* Ti2NbIn [P4/mmm]: DFT-r2SCAN formation enthalpy -0.20 eV atom⁻¹
* BaPdH₃ [Pm3̄m]: DFT-PBEsol formation enthalpy -0.56 eV atom⁻¹